DFT results

monoclinic Re<sub>3</sub>P<sub>4</sub> (C2/m, #12), r2SCAN-relaxed structure, b < c < a / HSE06 + Boltzmann transport with a constant relaxation time (remark: the same calculation in r2SCAN missed its lab check on Hall coefficients for a constant mean free path; the mean Hall coefficient's sign depends on the scattering that is assumed; so anisotropic that a polycrystal's value can lie far from the mean) / orientationally averaged weak-field ordinary Hall coefficient at 295 K 0.961 ×10⁻¹⁰ m³/C
YRe4Si2 (P42/mnm), r2SCAN structure / LAK + Boltzmann transport with a constant mean free path (remark: the same calculation in r2SCAN missed its lab check; so anisotropic that a polycrystal's value can lie far from the mean) / ordinary Hall coefficient R<sub>0</sub> at 295 K in a weak field parallel to a (negative for electron-like carriers) 0.900 ×10⁻¹⁰ m³/C / low-field ordinary Hall coefficient R<sub>H</sub> at 295 K for B ∥ c 0.575 ×10⁻¹⁰ m³/C / orientationally averaged weak-field ordinary Hall coefficient at 295 K 0.792 ×10⁻¹⁰ m³/C